Relaxed structures from a DFT study of these cases:
- an N vacancy with added O near the interface of Si3N4 on the polar faces of GaN
- an N vacancy near the interface of Si3N4 on the polar faces of GaN

They can include metastable forms and reference structures, such as a clean host or a free molecule. Learned potentials proposed many of the starting structures, and made any amorphous part.

A periodic cell (Ga75H21N145OSi50, charge -1), relaxed in r2SCAN:
292
Lattice="11.4786 0 0 -0.4415 11.4701 0 -0.2932 -0.2245 23.9293" pbc="T T T"
H 7.192 10.336 0.024
N 10.163 1.226 0.441
N 0.035 6.622 0.554
N 9.191 4.402 0.682
N 6.991 1.971 0.803
N 3.839 2.715 0.842
N 0.763 3.559 0.841
N 6.131 4.983 0.753
N 2.164 8.861 0.833
N 10.536 9.635 0.781
N 4.313 11.092 0.795
N 1.685 0.434 0.853
N 3.055 5.782 0.865
N 8.3 7.36 0.918
N 5.258 8.082 0.889
N 7.41 10.411 1.009
Ga 8.741 2.5 1.237
Ga 10.131 7.839 1.341
Ga 9.226 10.976 1.304
Ga 0.396 1.678 1.361
Ga 5.69 3.18 1.405
Ga 10.953 4.875 1.417
Ga 7.845 5.563 1.445
Ga 4.752 6.264 1.406
Ga 1.782 7.035 1.367
Ga 0.835 10.184 1.384
Ga 6.527 0.284 1.459
Ga 3.374 0.904 1.454
Ga 2.581 4.089 1.458
Ga 6.993 8.62 1.548
Ga 3.913 9.342 1.494
N 0.342 1.76 3.337
N 8.782 2.525 3.262
N 10.956 4.852 3.337
N 10.091 7.861 3.307
N 9.203 10.953 3.288
N 6.518 0.216 3.408
N 3.462 0.967 3.406
N 5.641 3.282 3.367
N 2.558 4.025 3.404
N 7.86 5.567 3.37
N 4.801 6.336 3.382
N 1.682 7.108 3.352
N 3.895 9.38 3.413
N 0.8 10.137 3.36
N 6.984 8.628 3.455
Ga 1.666 0.468 3.981
Ga 10.072 1.256 3.978
Ga 6.999 2.019 3.955
Ga 3.886 2.757 4.024
Ga 0.791 3.532 3.993
Ga 9.197 4.288 3.975
Ga 6.087 5.052 4.02
Ga 3.011 5.829 3.988
Ga -0.063 6.623 4.016
Ga 8.334 7.353 4.009
Ga 2.107 8.88 4.024
Ga 10.512 9.664 3.968
Ga 7.438 10.443 4
Ga 5.212 8.101 4.062
Ga 4.328 11.174 4.057
N 10.06 1.258 5.936
N 6.98 2.019 5.925
N 0.788 3.555 5.946
N 9.193 4.31 5.926
N 10.497 9.678 5.926
N 7.42 10.439 5.95
N 1.66 0.492 5.951
N 3.875 2.783 5.972
N 6.088 5.068 5.964
N 2.997 5.847 5.957
N -0.084 6.621 5.963
N 8.313 7.375 5.95
N 5.196 8.127 5.998
N 2.105 8.908 5.97
N 4.315 11.186 5.998
Ga 6.531 0.239 6.595
Ga 3.422 1.002 6.608
Ga 0.345 1.775 6.597
Ga 8.735 2.529 6.577
Ga 5.647 3.276 6.589
Ga 2.554 4.067 6.606
Ga 10.956 4.83 6.59
Ga 7.86 5.586 6.563
Ga 4.757 6.335 6.619
Ga 1.689 7.129 6.619
Ga 10.072 7.907 6.595
Ga 6.973 8.654 6.583
Ga 3.862 9.403 6.631
Ga 0.779 10.183 6.611
Ga 9.18 10.947 6.59
N 8.719 2.548 8.526
N 5.633 3.276 8.536
N 10.961 4.852 8.54
N 7.85 5.605 8.497
N 10.064 7.937 8.537
N 6.951 8.662 8.527
N 9.157 10.961 8.538
N 6.506 0.235 8.553
N 3.416 1.02 8.553
N 0.335 1.801 8.553
N 2.551 4.085 8.565
N 4.756 6.334 8.572
N 1.688 7.16 8.569
N 3.843 9.401 8.573
N 0.765 10.2 8.57
Ga 9.179 4.346 9.13
Ga 8.294 7.392 9.132
Ga 1.654 0.515 9.216
Ga 10.045 1.274 9.17
Ga 6.959 2.017 9.183
Ga 3.862 2.8 9.216
Ga 0.802 3.576 9.23
Ga 6.104 5.05 9.153
Ga 2.976 5.867 9.244
Ga -0.085 6.66 9.155
Ga 5.188 8.134 9.18
Ga 10.481 9.724 9.242
Ga 7.396 10.436 9.186
Ga 4.276 11.19 9.181
Ga 2.077 8.947 9.286
N 8.293 7.406 11.047
N 1.637 0.564 11.135
N 10.014 1.29 11.105
N 6.963 1.991 11.146
N 9.184 4.384 11.053
N 6.135 4.994 11.097
N -0.086 6.71 11.079
N 5.18 8.101 11.124
N 7.359 10.427 11.149
N 4.226 11.158 11.114
N 3.859 2.816 11.167
N 0.805 3.619 11.215
N 2.968 5.903 11.207
N 10.422 9.784 11.213
N 2.039 9.001 11.268
Ga 6.424 0.196 11.726
Ga 8.74 2.606 11.69
Ga 10.942 4.936 11.665
Ga 7.855 5.646 11.737
Ga 4.813 6.254 11.711
Ga 10.043 7.958 11.732
Ga 6.95 8.621 11.731
Ga 3.394 1.014 11.831
Ga 0.304 1.809 11.794
Ga 5.635 3.228 11.778
Ga 3.861 9.375 11.827
Ga 9.058 11.045 11.833
Ga 2.577 4.118 11.944
Ga 1.617 7.201 11.876
Ga 0.675 10.347 12.017
H 3.672 7.476 13.215
H 0.155 1.642 13.327
H 3.528 1.046 13.402
N 8.926 2.947 13.546
N 6.09 -0.013 13.556
N 10.814 5.224 13.601
N 8.111 5.773 13.646
N 5.14 5.989 13.607
N 9.986 7.846 13.631
N 6.974 8.262 13.617
N 3.95 8.326 13.711
N 2.967 4.274 13.818
N 1.356 7.31 13.823
N 9.02 -0.044 13.899
N 5.577 3.06 13.87
H 0.015 4.563 14.022
H 6.557 3.308 14.063
Si 9.17 4.561 14.098
Si 8.409 7.416 14.166
Si 5.531 7.522 14.246
Si -0.234 6.872 14.299
H 0.474 2.657 14.439
Si 4.59 4.577 14.37
H 9.312 10.903 14.428
Si 0.699 10.762 14.481
Si 5.626 1.284 14.643
Si 6.959 11.125 14.611
Si 8.851 1.684 14.693
O 2.022 9.836 14.661
Si 2.452 8.292 14.753
N 0.572 3.399 15.137
N 7.287 1.326 15.292
Si 2.208 3.841 15.289
N 1.503 0.768 15.354
N 10.809 10.501 15.591
N 10.143 1.773 15.838
N 3.372 2.623 15.837
N 9.237 4.28 15.759
N 4.687 0.4 15.941
N 5.715 7.597 15.947
N 8.498 7.826 15.872
N 6.625 10.13 15.934
N -0.362 6.758 16.035
N 4.725 4.738 16.096
Si -0.073 0.691 16.2
Si 10.651 3.396 16.169
Si 2.968 1.025 16.26
H 9.103 5.068 16.38
N 1.996 5.202 16.418
N 2.831 7.936 16.388
Si 7.07 8.549 16.462
Si 9.854 7.585 16.913
Si 5.307 10.806 16.939
Si 4.522 3.235 16.983
Si 4.437 7.859 17.012
H 6.45 2.018 17.091
Si 3.498 5.334 17.229
Si 0.543 5.711 17.166
Si -0.099 10.152 17.245
N 1.532 10.278 17.358
N -0.378 4.161 17.613
N 4.365 9.5 17.622
N 5.716 2.307 17.742
H 6.858 6.007 17.849
Si 2.611 9.172 17.769
N -0.183 0.269 17.895
N 2.536 1.344 17.898
N 10.448 8.901 17.893
N 9.442 6.417 18.096
N 6.901 0.073 18.189
N 3.515 3.936 18.205
N 4.181 6.587 18.166
N 7.144 8.716 18.173
H 2.148 0.522 18.343
H 8.774 2.1 18.631
N 0.669 6.686 18.62
Si 7.976 5.956 18.801
Si 2.672 2.679 18.932
Si 7.423 10.313 18.892
N 9.671 2.161 19.108
Si 10.097 3.84 19.051
Si 5.951 1.217 19.161
Si 10.404 0.632 19.34
N 8.388 4.384 19.34
Si 10.616 6.474 19.378
N 2.25 8.723 19.479
N 9.034 10.616 19.489
Si 10.196 9.263 19.586
Si 6.546 8.082 19.741
Si 4.331 6.212 19.875
N 5.011 -0.116 19.977
N 1.317 2.977 19.984
Si 1.666 7.187 20.001
N 3.832 2.248 20.114
N 10.957 4.931 20.085
N 5.475 4.842 20.197
N 2.613 5.775 20.323
N 7.548 6.819 20.26
N 9.949 7.75 20.302
N 4.953 7.867 20.329
N 6.682 9.713 20.333
N 6.432 2.419 20.383
Si 7.141 3.992 20.436
N 2.181 0.267 20.539
Si 1.154 4.598 20.629
N 0.029 9.844 20.583
Si 1.77 10.003 20.606
Si 3.807 0.699 20.81
Si 4.923 3.306 20.756
Si 4.82 9.688 20.836
N 11.013 0.896 21.116
Si 1.154 1.544 21.059
H -0.343 10.661 21.084
Si 8.747 7.352 21.461
H 0.205 8.19 21.528
N 0.735 7.319 21.597
N 3.186 9.848 21.73
Si 7.306 10.058 21.925
N 8.395 0.253 22.137
N 7.384 4.268 22.178
N 0.791 4.793 22.339
N 8.252 8.712 22.334
N 4.53 3.606 22.412
N 9.574 5.999 22.363
N 5.579 10.125 22.432
H 7.587 0.797 22.46
N 4.114 0.923 22.487
Si 9.83 1.231 22.466
N 1.687 2.262 22.55
N 10.134 3.005 22.518
H 5.512 6.101 22.551
Si -0.143 6.204 22.66
Si 8.987 4.375 22.831
Si 5.799 4.702 22.925
Si 3.44 2.383 23.048
Si 0.391 3.317 23.046
Si 4.09 10.812 22.973
H 1.933 8.636 23.74
H 10.167 9.39 23.688
H 7.959 7.304 23.836
H 4.999 7.917 23.798

A periodic cell (Ga75H21N145OSi50, charge +1), relaxed in HSE06:
292
Lattice="11.4786 0 0 -0.4415 11.4701 0 -0.2932 -0.2245 23.9293" pbc="T T T"
H 7.219 10.312 0.025
N 10.16 1.229 0.447
N 0.028 6.627 0.542
N 9.183 4.402 0.687
N 6.991 1.967 0.815
N 3.838 2.714 0.843
N 0.761 3.563 0.837
N 6.128 4.981 0.762
N 2.163 8.859 0.837
N 10.535 9.636 0.789
N 4.304 11.091 0.785
N 1.684 0.433 0.864
N 3.053 5.777 0.881
N 8.302 7.357 0.926
N 5.26 8.079 0.897
N 7.412 10.404 1.01
Ga 8.735 2.5 1.25
Ga 10.13 7.84 1.346
Ga 9.226 10.97 1.313
Ga 0.401 1.681 1.361
Ga 5.689 3.175 1.409
Ga 10.95 4.873 1.413
Ga 4.75 6.263 1.413
Ga 1.779 7.031 1.363
Ga 0.837 10.182 1.391
Ga 6.528 0.275 1.453
Ga 3.373 0.902 1.456
Ga 2.58 4.084 1.463
Ga 7.843 5.561 1.453
Ga 3.913 9.338 1.493
Ga 6.995 8.615 1.555
N 0.348 1.747 3.339
N 8.789 2.511 3.269
N 10.961 4.835 3.333
N 10.099 7.849 3.31
N 9.211 10.941 3.296
N 6.527 0.201 3.404
N 3.47 0.952 3.408
N 5.648 3.265 3.371
N 2.565 4.004 3.406
N 7.869 5.551 3.375
N 4.811 6.319 3.384
N 1.687 7.093 3.351
N 3.904 9.367 3.413
N 0.808 10.125 3.368
N 6.995 8.615 3.46
Ga 1.676 0.456 3.976
Ga 10.081 1.243 3.978
Ga 7.005 2.001 3.954
Ga 3.896 2.74 4.023
Ga 0.797 3.518 3.988
Ga 9.205 4.273 3.975
Ga 6.096 5.033 4.016
Ga 3.02 5.809 3.972
Ga -0.057 6.603 4.005
Ga 8.342 7.336 4.005
Ga 2.117 8.863 4.016
Ga 10.521 9.649 3.966
Ga 7.445 10.429 3.998
Ga 4.339 11.16 4.049
Ga 5.223 8.084 4.052
N 10.078 1.235 5.944
N 6.996 1.993 5.933
N 0.803 3.525 5.946
N 9.206 4.282 5.931
N 3.016 5.81 5.942
N 8.329 7.346 5.948
N 10.514 9.652 5.933
N 1.68 0.466 5.96
N 3.895 2.752 5.977
N 6.105 5.037 5.961
N -0.073 6.586 5.953
N 5.218 8.098 5.988
N 2.123 8.878 5.97
N 7.436 10.418 5.954
N 4.337 11.163 5.994
Ga 6.547 0.216 6.593
Ga 3.448 0.973 6.601
Ga 0.364 1.75 6.588
Ga 8.75 2.504 6.575
Ga 5.665 3.251 6.587
Ga 2.57 4.033 6.593
Ga 10.97 4.797 6.581
Ga 7.873 5.557 6.555
Ga 4.774 6.304 6.595
Ga 1.705 7.084 6.578
Ga 10.089 7.871 6.572
Ga 6.993 8.627 6.565
Ga 3.892 9.376 6.598
Ga 0.799 10.155 6.592
Ga 9.196 10.924 6.577
N 8.743 2.511 8.536
N 5.658 3.245 8.546
N 10.982 4.806 8.538
N 7.866 5.569 8.496
N 4.777 6.294 8.546
N 1.709 7.087 8.527
N 10.088 7.889 8.523
N 6.986 8.631 8.514
N 3.891 9.364 8.542
N 9.182 10.93 8.541
N 6.528 0.204 8.57
N 3.455 0.976 8.564
N 0.364 1.76 8.562
N 2.571 4.03 8.56
N 0.799 10.156 8.589
Ga 9.197 4.316 9.12
Ga -0.061 6.61 9.133
Ga 8.315 7.352 9.112
Ga 5.226 8.084 9.143
Ga 1.695 0.496 9.175
Ga 10.073 1.243 9.164
Ga 6.982 1.99 9.178
Ga 3.891 2.764 9.21
Ga 0.824 3.538 9.229
Ga 6.117 5.026 9.155
Ga 3.009 5.81 9.21
Ga 2.145 8.849 9.169
Ga 10.486 9.667 9.175
Ga 7.421 10.399 9.165
Ga 4.304 11.136 9.188
N 9.199 4.357 11.047
N 8.329 7.378 11.029
N 10.055 1.256 11.113
N 6.135 4.983 11.109
N -0.06 6.657 11.058
N 5.235 8.049 11.072
N 4.27 11.076 11.148
N 1.696 0.49 11.164
N 6.986 1.967 11.174
N 3.885 2.762 11.175
N 0.826 3.552 11.232
N 2.996 5.832 11.164
N 2.124 8.859 11.157
N 10.472 9.733 11.219
N 7.406 10.4 11.152
Ga 0.819 10.163 11.503
Ga 6.469 0.172 11.658
Ga 8.777 2.587 11.68
Ga 10.96 4.89 11.653
Ga 7.861 5.626 11.722
Ga 4.797 6.261 11.736
Ga 10.069 7.884 11.726
Ga 6.982 8.579 11.704
Ga 3.466 0.966 11.839
Ga 0.335 1.75 11.824
Ga 5.652 3.229 11.768
Ga 3.91 9.236 11.836
Ga 9.101 11.018 11.808
Ga 2.605 4.076 11.932
Ga 1.664 7.081 11.85
H 3.638 1.041 13.425
H 0.253 1.5 13.363
N 8.993 2.957 13.529
N 6.082 -0.005 13.604
N 10.827 5.223 13.594
N 8.115 5.779 13.63
N 5.111 6.059 13.612
N 9.991 7.842 13.625
N 6.98 8.3 13.598
N 4.039 8.584 13.7
H 4.933 10.727 13.668
N 2.973 4.295 13.811
N 1.387 7.225 13.762
N 9.044 -0.016 13.925
N 5.591 3.109 13.905
H 0.021 4.565 14.01
H 6.565 3.38 14.082
Si 9.189 4.582 14.077
Si 8.394 7.426 14.151
Si 5.453 7.638 14.18
O 1.744 9.762 14.248
Si -0.217 6.874 14.279
Si 4.578 4.659 14.378
H 9.354 10.939 14.432
H 0.491 2.648 14.454
Si 2.538 8.279 14.53
Si 5.636 1.406 14.692
Si 8.906 1.717 14.678
Si 7.02 11.158 14.679
N 7.312 1.364 15.221
N 0.59 3.381 15.157
Si 2.204 3.915 15.281
Si 0.978 10.55 15.393
N 1.584 0.757 15.513
N 9.232 4.295 15.737
N 10.746 10.595 15.692
N 3.404 2.739 15.847
N 4.703 0.475 15.931
N 10.152 1.81 15.877
N 5.705 7.646 15.903
N 8.478 7.853 15.862
N -0.387 6.789 16.024
N 6.611 10.17 15.956
N 4.708 4.84 16.109
Si 10.649 3.442 16.17
N 2.841 7.987 16.232
Si -0.061 0.773 16.278
Si 3.058 1.186 16.3
H 9.061 5.068 16.365
N 1.957 5.248 16.413
Si 7.046 8.564 16.452
Si 9.807 7.572 16.911
Si 4.42 7.912 16.933
Si 4.547 3.356 17.006
N 1.317 10.004 17.006
Si 5.291 10.85 16.96
H 6.468 2.1 17.129
Si 3.447 5.405 17.223
Si 0.499 5.748 17.163
Si -0.352 10.178 17.35
N 4.268 9.566 17.549
N 11.084 4.201 17.612
N 5.7 2.368 17.741
Si 2.548 9.115 17.661
H 6.825 6.038 17.847
N 2.6 1.359 17.929
N -0.142 0.309 17.999
N 10.292 8.9 17.958
N 9.412 6.414 18.098
N 4.098 6.686 18.136
N 6.851 0.122 18.191
N 3.499 4.003 18.212
N 7.086 8.76 18.163
H 2.094 0.599 18.356
N 0.617 6.742 18.598
H 8.697 2.148 18.818
Si 7.94 5.978 18.807
Si 7.374 10.354 18.894
Si 2.692 2.724 18.953
N 9.665 2.203 19.113
Si 10.073 3.882 19.05
Si 5.892 1.273 19.18
N 8.367 4.414 19.35
Si 10.372 0.679 19.426
Si 10.581 6.502 19.386
N 2.144 8.813 19.379
N 8.986 10.668 19.504
Si 6.512 8.113 19.735
Si 10.108 9.283 19.661
Si 4.294 6.261 19.852
N 4.987 -0.092 19.965
N 1.329 3.016 19.983
Si 1.615 7.242 19.964
N 3.865 2.261 20.096
N 10.949 4.964 20.076
N 5.441 4.885 20.191
N 2.577 5.84 20.287
N 7.508 6.845 20.255
N 9.904 7.758 20.331
N 4.91 7.912 20.298
N 6.651 9.742 20.328
N 6.422 2.465 20.383
N 2.151 0.305 20.506
Si 7.122 4.04 20.451
Si 1.14 4.642 20.625
N -0.016 9.88 20.588
Si 1.732 10.046 20.597
Si 3.784 0.71 20.81
Si 4.915 3.344 20.771
Si 4.793 9.722 20.821
N 11.001 0.922 21.141
Si 1.141 1.585 21.062
H -0.37 10.7 21.095
Si 8.699 7.355 21.48
H 0.158 8.206 21.509
N 0.703 7.347 21.561
N 3.15 9.88 21.689
Si 7.274 10.081 21.927
N 8.379 0.268 22.154
N 7.366 4.298 22.184
N 0.777 4.816 22.329
N 8.209 8.729 22.327
N 4.516 3.622 22.418
N 9.55 6.01 22.364
N 5.542 10.141 22.413
H 7.575 0.813 22.479
N 4.081 0.933 22.48
Si 9.813 1.247 22.512
N 1.679 2.288 22.545
N 10.123 3.02 22.526
H 5.483 6.11 22.562
Si -0.165 6.22 22.651
Si 8.972 4.384 22.844
Si 5.784 4.715 22.942
Si 0.38 3.34 23.046
Si 4.063 10.825 22.968
Si 3.428 2.396 23.054
H 1.927 8.637 23.746
H 10.174 9.395 23.699
H 7.957 7.293 23.847
H 5.005 7.908 23.808

A periodic cell (Ga75H21N145OSi50, charge +1), relaxed in HSE06:
292
Lattice="11.4786 0 0 -0.4415 11.4701 0 -0.2932 -0.2245 23.9293" pbc="T T T"
H 7.212 10.315 0.025
N 10.161 1.23 0.448
N 0.029 6.627 0.544
N 9.184 4.402 0.687
N 6.991 1.968 0.814
N 3.839 2.715 0.842
N 0.761 3.563 0.837
N 6.13 4.983 0.762
N 2.163 8.86 0.837
N 10.535 9.636 0.788
N 4.305 11.091 0.786
N 1.683 0.433 0.863
N 3.053 5.779 0.881
N 8.302 7.358 0.926
N 5.26 8.08 0.896
N 7.411 10.405 1.01
Ga 8.735 2.501 1.25
Ga 10.13 7.84 1.347
Ga 9.225 10.971 1.312
Ga 0.4 1.681 1.361
Ga 5.69 3.177 1.408
Ga 10.95 4.874 1.413
Ga 4.751 6.264 1.412
Ga 1.779 7.032 1.365
Ga 0.836 10.183 1.391
Ga 6.528 0.277 1.454
Ga 3.373 0.903 1.455
Ga 2.58 4.086 1.462
Ga 7.844 5.562 1.453
Ga 3.913 9.338 1.493
Ga 6.994 8.616 1.555
N 0.346 1.75 3.338
N 8.787 2.514 3.267
N 10.959 4.838 3.333
N 10.097 7.851 3.311
N 9.209 10.943 3.294
N 6.525 0.204 3.404
N 3.468 0.955 3.407
N 5.647 3.269 3.368
N 2.562 4.008 3.405
N 7.867 5.554 3.375
N 4.809 6.322 3.384
N 1.685 7.096 3.352
N 3.902 9.369 3.413
N 0.805 10.127 3.367
N 6.993 8.617 3.459
Ga 1.673 0.458 3.974
Ga 10.078 1.245 3.976
Ga 7.004 2.005 3.951
Ga 3.894 2.744 4.018
Ga 0.795 3.521 3.986
Ga 9.203 4.276 3.975
Ga 6.095 5.037 4.016
Ga 3.019 5.812 3.972
Ga -0.06 6.606 4.005
Ga 8.339 7.339 4.006
Ga 2.114 8.866 4.015
Ga 10.518 9.652 3.966
Ga 7.443 10.431 3.996
Ga 4.337 11.163 4.046
Ga 5.222 8.087 4.052
N 10.072 1.238 5.94
N 6.992 1.999 5.927
N 0.798 3.53 5.943
N 9.202 4.287 5.93
N 3.013 5.815 5.943
N 10.509 9.655 5.934
N 7.433 10.421 5.95
N 1.673 0.469 5.957
N 3.891 2.759 5.97
N 6.102 5.043 5.961
N -0.077 6.591 5.954
N 8.324 7.35 5.95
N 5.215 8.102 5.99
N 2.119 8.883 5.971
N 4.332 11.167 5.991
Ga 6.546 0.221 6.586
Ga 3.443 0.981 6.59
Ga 0.356 1.754 6.584
Ga 8.745 2.508 6.574
Ga 5.661 3.256 6.585
Ga 2.566 4.036 6.589
Ga 10.965 4.801 6.581
Ga 7.869 5.561 6.558
Ga 4.772 6.308 6.597
Ga 1.7 7.088 6.576
Ga 10.083 7.875 6.573
Ga 6.99 8.633 6.568
Ga 3.889 9.381 6.595
Ga 0.793 10.159 6.59
Ga 9.189 10.929 6.577
N 3.446 0.989 8.547
N 8.739 2.516 8.531
N 5.652 3.253 8.542
N 10.974 4.811 8.539
N 7.861 5.574 8.5
N 1.702 7.093 8.528
N 10.081 7.894 8.526
N 6.979 8.638 8.52
N 3.886 9.371 8.543
N 9.173 10.936 8.538
N 6.527 0.212 8.554
N 0.354 1.766 8.556
N 2.564 4.036 8.555
N 4.773 6.302 8.552
N 0.791 10.16 8.591
Ga 9.189 4.316 9.123
Ga -0.069 6.614 9.131
Ga 8.308 7.357 9.115
Ga 5.221 8.092 9.142
Ga 1.689 0.507 9.164
Ga 10.063 1.248 9.168
Ga 6.976 1.994 9.179
Ga 3.886 2.77 9.206
Ga 0.817 3.541 9.224
Ga 6.113 5.029 9.158
Ga 3.002 5.812 9.202
Ga 2.138 8.857 9.159
Ga 10.471 9.675 9.175
Ga 7.411 10.412 9.176
Ga 4.304 11.159 9.164
N 8.321 7.382 11.035
N 1.685 0.5 11.144
N 10.045 1.26 11.114
N 9.191 4.358 11.053
N 6.126 4.995 11.116
N -0.066 6.66 11.059
N 5.22 8.064 11.089
N 4.256 11.108 11.107
N 6.979 1.975 11.153
N 3.879 2.77 11.168
N 0.819 3.556 11.226
N 2.987 5.834 11.158
N 2.122 8.867 11.168
N 10.457 9.739 11.22
N 7.394 10.407 11.152
Ga 0.802 10.178 11.473
Ga 6.451 0.178 11.72
Ga 8.759 2.583 11.688
Ga 10.953 4.887 11.651
Ga 7.859 5.628 11.725
Ga 4.786 6.262 11.719
Ga 10.064 7.891 11.722
Ga 6.982 8.595 11.707
Ga 3.454 0.974 11.838
Ga 0.325 1.752 11.819
Ga 5.65 3.224 11.771
Ga 1.658 7.082 11.831
Ga 3.918 9.307 11.753
Ga 9.081 11.031 11.835
Ga 2.597 4.071 11.928
H 3.562 1.035 13.415
H 0.262 1.502 13.358
N 8.976 2.945 13.542
N 6.112 0.033 13.564
N 10.823 5.208 13.595
N 8.109 5.772 13.64
N 5.026 6.092 13.615
N 10.008 7.828 13.623
N 6.996 8.274 13.6
N 2.958 4.287 13.808
N 1.402 7.196 13.762
N 4.069 8.657 13.778
N 9.043 -0.017 13.921
N 5.585 3.119 13.887
H 0.013 4.544 14.01
H 6.558 3.383 14.081
Si 9.18 4.566 14.083
Si 8.416 7.415 14.158
Si 5.522 7.59 14.213
H 4.276 9.587 14.169
Si -0.216 6.848 14.281
O 1.769 9.735 14.294
Si 4.562 4.64 14.375
H 9.339 10.944 14.447
H 0.488 2.641 14.459
Si 5.668 1.351 14.631
Si 2.477 8.234 14.595
Si 6.977 11.171 14.622
Si 8.881 1.707 14.704
N 0.586 3.377 15.159
N 7.312 1.367 15.297
Si 2.199 3.905 15.284
Si 0.988 10.551 15.417
N 1.59 0.754 15.519
N 9.237 4.294 15.744
N 10.759 10.584 15.706
N 3.398 2.741 15.85
N 4.7 0.466 15.923
N 10.154 1.803 15.885
N 5.725 7.635 15.921
N 8.493 7.856 15.863
N 6.61 10.168 15.931
N -0.374 6.785 16.027
N 4.712 4.836 16.103
Si 10.649 3.433 16.175
Si -0.059 0.767 16.283
Si 3.074 1.182 16.297
N 2.849 7.97 16.258
H 9.067 5.067 16.373
N 1.961 5.244 16.416
Si 7.065 8.585 16.451
Si 9.818 7.571 16.917
Si 5.305 10.857 16.94
Si 4.554 3.345 17.001
Si 4.438 7.9 16.957
N 1.33 9.999 17.025
H 6.449 2.065 17.099
Si 3.455 5.393 17.226
Si 0.504 5.737 17.172
Si -0.342 10.176 17.364
N 4.281 9.558 17.543
N 11.087 4.195 17.616
N 5.704 2.354 17.735
Si 2.564 9.119 17.686
H 6.833 6.036 17.847
N 2.61 1.355 17.929
N -0.135 0.305 18.007
N 10.304 8.895 17.967
N 9.42 6.412 18.1
N 4.11 6.672 18.143
N 6.86 0.114 18.19
N 3.51 3.996 18.213
N 7.098 8.761 18.164
H 2.105 0.595 18.356
N 0.625 6.737 18.603
H 8.727 2.137 18.741
Si 7.947 5.976 18.808
Si 7.382 10.353 18.896
Si 2.697 2.719 18.952
N 9.666 2.197 19.118
Si 10.077 3.877 19.057
Si 5.904 1.268 19.172
Si 10.377 0.677 19.432
N 8.373 4.412 19.351
Si 10.587 6.498 19.39
N 2.155 8.807 19.392
N 8.994 10.663 19.51
Si 6.52 8.113 19.735
Si 10.114 9.279 19.669
Si 4.303 6.254 19.86
N 4.991 -0.093 19.965
N 1.329 3.012 19.98
Si 1.622 7.235 19.972
N 3.858 2.264 20.109
N 10.953 4.96 20.08
N 5.448 4.881 20.194
N 2.585 5.834 20.291
N 7.514 6.844 20.255
N 9.911 7.753 20.336
N 4.917 7.91 20.298
N 6.656 9.741 20.33
N 6.423 2.461 20.38
N 2.156 0.301 20.51
Si 7.128 4.032 20.451
Si 1.145 4.636 20.628
N -0.009 9.876 20.596
Si 1.739 10.044 20.607
Si 3.79 0.711 20.81
Si 4.919 3.341 20.773
Si 4.8 9.723 20.824
N 11.006 0.921 21.143
Si 1.147 1.583 21.062
H -0.363 10.699 21.099
Si 8.703 7.352 21.482
H 0.166 8.204 21.513
N 0.709 7.343 21.566
N 3.157 9.877 21.695
Si 7.28 10.079 21.928
N 8.384 0.266 22.154
N 7.37 4.294 22.184
N 0.781 4.814 22.331
N 8.214 8.726 22.328
N 4.522 3.621 22.419
N 9.554 6.007 22.366
N 5.548 10.141 22.416
H 7.579 0.811 22.477
N 4.086 0.932 22.482
Si 9.816 1.247 22.512
N 1.683 2.288 22.545
N 10.127 3.019 22.526
H 5.49 6.11 22.562
Si -0.162 6.217 22.654
Si 8.975 4.382 22.845
Si 5.789 4.715 22.941
Si 0.383 3.337 23.047
Si 4.068 10.824 22.97
Si 3.432 2.396 23.053
H 1.927 8.637 23.747
H 10.172 9.394 23.699
H 7.958 7.295 23.847
H 5.004 7.91 23.808
